PET-MAD predicts that the (110) surface of TiP₂ (I4/mcm) has an E_TS for H₂O dissociation (relaxed and evaluated with an ML potential) of -0.07 eV, an adsorption energy of intact H₂O from a machine-learned potential, with geometries optimized by the same potential of -0.54 eV and a MLIP energy of adjacent coadsorbed H₂O fragments (MLIP-relaxed structures) of -0.74 eV.